DFT results

At the transition-state theory on r2SCAN+rVV10 (no better than guessing on published processes) level, the initial uptake of MoCl5 after the inhibitor pivalic acid (100 Pa; a layer with a one-molecule gap in each cell wherever it stays) on clean molybdenum (110) versus OH-terminated amorphous SiO2 (4.1 OH/nm²) (P_prec = 10 Pa) (remark: this method missed its lab check on sticking probabilities; first steps on ideal surfaces, not a film's selectivity; one patch of a glass that a learned potential made; the slab has a lower form; this approach missed its lab check on selectivity) shows a log10 of the uptake rate on Mo(110) over that on SiO2 (250 °C) of 4.9.